First-principles data

[vdW-DF2] ordered In₀.₆Al₀.₄As₀.₂Sb₀.₈ [R3m, #160], (101̄0)-plane biaxial strain: +2%: energy relative to the unstrained structure = 5.516 meV/atom, direction-averaged in-plane stress σ_ip (positive for tension) = 1.280 GPa
[SG4] ordered Ba₀.₅Ca₀.₅As [P6̄m2, #187], +2% [11̄00] uniaxial strain: energy relative to the unstrained structure = 2.067 meV/atom, uniaxial tensile stress (negative in compression) = 1.132 GPa
[PET-OMAD-S (machine-learned potential)] Sc₄AsSb₂Bi [P2/m, #10], (001)-plane biaxial strain: -2.4%: energy relative to the unstrained structure = 8.274 meV/atom, direction-averaged in-plane stress σ_ip (positive for tension) = -2.315 GPa
[DFT-PBEsol] ordered Mg₀.₄Zn₀.₆O [I4̄m2, #119], (001)-plane biaxial strain: -3%: energy relative to the unstrained structure = 7.525 meV/atom, direction-averaged in-plane stress σ_ip (positive for tension) = -3.423 GPa
[DFT (r2SCAN)] Ca₄OS₃ [Pmn2₁, #31], under +2.4% shear between [100] and [010]: energy relative to the unstrained structure = 0.110 meV/atom, τ = 0.058 GPa
[DFT (r2SCAN)] aluminium antimonide (AlSb) [F4̄3m, #216], under biaxial strain of +2% in the (111) plane, other dimensions fixed: energy relative to the unstrained structure = 9.830 meV/atom, direction-averaged in-plane stress σ_ip (positive for tension) = 2.543 GPa
[CHGNet 0.3.0 (machine-learned potential)] L12 TiPd₃ [Pm3̄m, #221], -3% [111] uniaxial strain: energy relative to the unstrained structure = 5.919 meV/atom, uniaxial tensile stress (negative in compression) = -4.222 GPa
[DFT-PBEsol] orthorhombic cesium lead tribromide [Pnma, #62], -1.2% [100] uniaxial strain: energy relative to the unstrained structure = 0.205 meV/atom, uniaxial tensile stress (negative in compression) = -0.153 GPa